We ran HSE06@PBE on Sn5O6 in P21/c (+2% uniaxial strain along [001]) and found that its calculated band gap is 2.17 eV.
We ran r2SCAN on W₃Ta₂CN₄ in Amm2 (+0.5% uniaxial strain along [001]) and found that its density of states within about 0.2 eV of the Fermi energy is 0.323 states/eV per atom.